Computed values

Cl6 Cs1 Rb2 Sb1 (R3)
functional: r²SCAN+rVV10
calculated Eg^dir (with SOC): 3.66 eV

Ba1 Ge1 I8 Sr2 (P2/m)
functional: r²SCAN+rVV10
calculated Eg^dir (with SOC): 2.74 eV